r2SCAN gives an O-vacancy defect near the Hf<sub>0.5</sub>Zr<sub>0.5</sub>O<sub>2</sub>(100) (orthorhombic)/Al<sub>2</sub>O<sub>3</sub> (amorphous) interface (2.3 Å into the amorphous Al2O3 from interface 1, at a site bonded to 3 Al) (remark: one site in one model; a lower structure may be missing; the same calculation in HSE06 missed its lab check) an effective correlation energy U (negative for negative-U behavior), charge state +1 of -0.78 eV.
HSE06 ΔSCF gives an As atom (bonded to 2 Ga at 2.52 to 2.57 Å and 1 As at 2.53 Å; 0.0 Å from the defect's centre; 0.7 Å into the GaAs from the interface) at an As dangling bond (backed by two Ga and one As) (charge -1; 0.7 Å into the GaAs from the interface) in a stack of Al<sub>2</sub>O<sub>3</sub>/As-terminated GaAs(001) (remark: atoms' shifts narrowly missed their lab check; one small model of the interface) an As 3d binding energy shift with respect to the same atom without the defect of -1.03 eV.
r2SCAN+rVV10 predicts that (Mg, W) co-doped layered hexagonal GaN with 25% Mg and 8.33% W on the cation sites, layers held flat (stress-free, one quasi-random Ga32Mg12W4N48 cell) has an average AIM (Bader) charge of Ga of 1.68 e, an average AIM (Bader) charge of W of 2.51 e, an average AIM (Bader) charge of Mg of 1.71 e and an average AIM (Bader) charge of N of -1.76 e.
ωB97M(2) with measured sublimation enthalpies and rev-vdW-DF2's formation energy of the solid predicts that the reaction Ti(C6H6)2(g) + 2 SiH3N(CH3)2(g) → TiSi2(s) + C6H6(g) + 2 CH3NCH2(g) + 3 C2H2(g) + 4 H2(g) (remark: the same calculation in ωB97M-V missed its lab check) has a ΔH<sub>r</sub> at 298 K of 7.18 eV.